Computed values

Compound; Symmetry; System; Functional; Remark; Result
AgNb; Pm-3m, cubic; -; r2SCAN-L; -; energy of mixing from Nb and Ag in the Im-3m structure 564.0 meV/atom
BaSr2Ga2Al3; P63/mmc; Tl substituting for Ga, 1 in 8; optB88-vdW; doubtful: it includes the strain energy of another functional's geometry; substitution energy 0.4 eV
Ag2AuCa4; R-3m, rhombohedral; platinum on the silver site, substituted fraction x = 1/8; vdW-DF-cx; -; density of states within about 0.4 eV of the Fermi level 0.666 states/eV per atom
Zn3Hg2Se4Te; Imm2, orthorhombic; (010) slab, film thickness 6.3 Å; MACE-MPA-0 (machine-learned potential); -; surface energy 0.2 J/m2